Calculated properties

formula & symmetry & functional & bulk modulus K [GPa] \\
\hline
intermetallic Sr$_2$Ag$_3$In & Cm, no. 8 & DFT-r2SCAN & 44 \\
Li$_2$Al$_2$Si$_3$O$_{10}$·2H$_2$O & Fdd2, no. 43 & DFT-r2SCAN & 44 \\
AlTi4Se4S4 & F-43m & DFT-r2SCAN & 60 \\
scandium rhodium arsenide (ScRhAs) & P$\bar{6}$2m, no. 189 & DFT-r2SCAN & 158 \\
Sr2RhIrN2 & Pmmm & DFT-r2SCAN & 113 \\
C$_{10}$H$_{12}$CuN$_4$O$_4$ & P2$_1$/c, no. 14 & r2SCAN+rVV10 & 18 \\
MnInZrS3 & Cmcm & DFT-r2SCAN & 34 \\
hafnium titanium boride (HfTi$_2$B$_6$) & P6/mmm, no. 191 & DFT-r2SCAN & 257 \\